Computed values

Compound; Space group; Functional; Remark; Formation enthalpy [eV/atom]
TaWN2; Cmc21; HSE; doubtful: it includes the strain energy of another functional's geometry; -0.66
Pd3Tl2SeS; R3m; rMS-RPBEl; -; -0.31
Ag2GeSTe2; Cmc21, No. 36; r2SCAN+SOC; doubtful: it includes the strain energy of another functional's geometry; -0.12
Pt12SiGe3; Cm, No. 8; r²SCAN; -; -0.37
Sc6Fe3Zn3B2C; C2/m, No. 12; SevenNet-l3i5 (machine-learned potential); -; -0.33
LaHO2; P21/m, No. 11; HSE; -; -2.73
Rh2ZnSn4; R-3m; HSE; doubtful: it includes the strain energy of another functional's geometry; -0.43
Zn2TaN3; Cmc21, No. 36; MACE-MPA-0 (machine-learned potential); -; -0.53
MgHg2O3; P1, No. 1; LDA; doubtful: it includes the strain energy of another functional's geometry; -1.33
MgHfBi; P4/nmm; r²SCAN; -; -0.31
InGaS2; I4/mcm, No. 140; SCAN+rVV10; doubtful: it includes the strain energy of another functional's geometry; -0.65
TiBi2; Fddd, No. 70; vdW-DF3-opt1; doubtful: it includes the strain energy of another functional's geometry; -0.19